Q: What does r2SCAN+rVV10 give for a gain peak (mostly the Si-O stretch of O bonded to Hf and Si) in the infrared difference spectrum (after less before, reacting groups only, field normal to the surface, 20 cm-1 line width) of the step O-H* + Hf(MeCp)2Me(OMe) → O-Hf(MeCp)Me(OMe)* + MeCpH on hydroxylated (101) face of α-cristobalite SiO2 with 4.9 OH nm⁻² present as single silanols (lateral cell size 1.6 nm²) (remark: not checked against measurements; the product may have lower forms)?
A: The infrared intensity gained (per cell, as that of one line of the same height) is 400 km/mol.

Q: What does r2SCAN+rVV10 give for a gain peak (mostly the Si-H stretch of SiH bonded to three Si) in the infrared difference spectrum (after less before, reacting groups only, field normal to the surface, 20 cm-1 line width) of the step SiHCl3(g) → SiHCl2* + Cl* (at two bonded surface atoms (bare Ge and bare Ge)) on Si(110) covered with hydrogen except at the reacting site (lateral cell size 1.3 nm²) (remark: not checked against measurements; the product may have lower forms)?
A: The infrared intensity gained (per cell, as that of one line of the same height) is 11 km/mol.

Task: estimate the r2SCAN+rVV10 result for a gain peak (mostly the umbrella of CH3 bonded to three Mo) in the infrared difference spectrum (after less before, reacting groups only, field normal to the surface, 20 cm-1 line width) of the step GaMe3 → GaMe2* + Me* on bare Mo(110) (1.1 nm² cell) (remark: not checked against measurements; the product may have lower forms).
Answer: infrared intensity gained (per cell, as that of one line of the same height) 11 km/mol

Q: What does r2SCAN+rVV10 give for a gain peak (mostly the symmetric N-H stretch of hydrogen-bonded NH2 bonded to Hf and Si) in the infrared difference spectrum (after less before, reacting groups only, field normal to the surface, 20 cm-1 line width) of the step N-HfCl3* + N2H4 → N-HfCl2(NHNH2)* + HCl (earlier: HfCl4 binds at N-H and loses Cl as HCl) on (0001) surface of β-Si3N4 bearing 6.0 NH2 and 6.0 NH per square nanometer (lateral cell size 1.5 nm²) (remark: not checked against measurements; the product may have lower forms)?
A: The infrared intensity gained (per cell, as that of one line of the same height) is 9.5 km/mol.

Task: estimate the r2SCAN+rVV10 result for a gain peak (mostly the antisymmetric Ge-H stretch of GeH3 bonded to Ge) in the infrared difference spectrum (after less before, reacting groups only, field normal to the surface, 20 cm-1 line width) of the step GeH4(g) → GeH3* + H* (at the two atoms of one dimer (bare Ge and bare Ge)) on clean 2×1-reconstructed Ge(001) surface (lateral cell size 2.6 nm²) (remark: not checked against measurements; the product may have lower forms).
Answer: infrared intensity gained (per cell, as that of one line of the same height) 16 km/mol